formula & space group & case & theory & remark & transverse orbital magnetoresistance Δρ/ρ (averaged over three axes, with field times mean free path at 100 T nm) [%] & transverse orbital magnetoresistance Δρ/ρ (averaged over three axes, with field times mean free path at 1000 T nm) [%] & longitudinal orbital magnetoresistance Δρ/ρ (averaged over three axes, with field times mean free path at 100 T nm) [%] & longitudinal orbital magnetoresistance Δρ/ρ (averaged over three axes, with field times mean free path at 1000 T nm) [%] \\
\hline
LiMgPdSn & F-43m & r2SCAN lattice parameters and atomic positions & LAK + Boltzmann transport with a constant mean free path & not checked against measurements & 0.58 & 20 & 0.46 & 17 \\
TiBe12 & I4/mmm & r2SCAN structure & PBEsol + Boltzmann transport with a constant mean free path & not checked against measurements & 1.5 & 42 & 1.0 & 28 \\
Sn$_3$Sr$_5$ & I4/mcm & r2SCAN lattice parameters and atomic positions & HSE06 + Boltzmann transport with a constant mean free path & not checked against measurements; the structure isn't fully relaxed; its Fermi surface is small, so slight doping could change this greatly & 3.9 & 150 & 0.59 & 6.4 \\
BNi$_4$Y & P6/mmm & r2SCAN lattice parameters and atomic positions & r2SCAN + Boltzmann transport with a constant mean free path & not checked against measurements & 2.9 & 56 & 1.6 & 27 \\
AsBaPd & P-6m2 & r2SCAN lattice parameters and atomic positions & HSE06 + Boltzmann transport with a constant mean free path & not checked against measurements; without dispersion, so weakly bound layers or chains may lie too far apart & 0.29 & 21 & 0.15 & 4.9 \\
ZrAl3-type Pd$_3$Tl & I4/mmm & r2SCAN lattice parameters and atomic positions & HSE06 + Boltzmann transport with a constant mean free path & not checked against measurements & 3.5 & 92 & 2.2 & 58 \\
half-Heusler BiCuMg & - & r2SCAN lattice parameters and atomic positions & LAK + Boltzmann transport with a constant mean free path & not checked against measurements & 1.8 & 64 & 1.4 & 22 \\
L12 Pt$_3$Sc & - & r2SCAN lattice parameters and atomic positions & r2SCAN + Boltzmann transport with a constant mean free path & not checked against measurements & 0.91 & 27 & 0.57 & 22 \\
CaCu5-type Cu$_5$Sr & - & r2SCAN lattice parameters and atomic positions & r2SCAN + Boltzmann transport with a constant mean free path & not checked against measurements & 2.7 & 55 & 1.3 & 22 \\
ZrTi2Ni9 & R-3m & r2SCAN structure & LAK + Boltzmann transport with a constant mean free path & not checked against measurements & 1.2 & 48 & 0.48 & 12 \\
Rh$_2$Si$_2$Y & I4/mmm & r2SCAN lattice parameters and atomic positions & PBEsol + Boltzmann transport with a constant mean free path & not checked against measurements & 1.0 & 23 & 0.46 & 13 \\
IrZr & Cmcm & relaxed using the r2SCAN functional, a the shortest axis and b the longest & r2SCAN + SOC + Boltzmann transport with a constant mean free path & not checked against measurements & 1.2 & 45 & 0.28 & 5.3 \\
LaPPd & P6$_3$/mmc & r2SCAN lattice parameters and atomic positions & LAK + Boltzmann transport with a constant mean free path & not checked against measurements & 1.1 & 86 & 0.030 & 0.88 \\
Ba$_2$Mg$_{17}$ & R-3m & r2SCAN lattice parameters and atomic positions & PBEsol + Boltzmann transport with a constant mean free path & not checked against measurements & 12 & 210 & 6.5 & 69 \\
Pt$_2$SiY & Pnma & r2SCAN-optimized geometry, lattice parameters a > b > c & PBEsol + Boltzmann transport with a constant mean free path & not checked against measurements & 1.6 & 49 & 0.98 & 26 \\
Lu$_2$Ni$_{12}$P$_7$ & P-6 & r2SCAN lattice parameters and atomic positions & r2SCAN + SOC + Boltzmann transport with a constant mean free path & not checked against measurements & 2.5 & 79 & 1.3 & 25 \\